Mn3Pd (P-6m2) | DFT (PBEsol) (remark: doubtful) | formation energy 0.1 eV/atom
ordered CsPbCl1.5Br1.5 (#25) | DFT (PBEsol) | formation energy -1.5 eV/atom